In3PSb2 in P-3m1 was studied in r²SCAN+SOC, where its DOS near E_F (about ±0.4 eV) equals 0.459 states/eV per atom.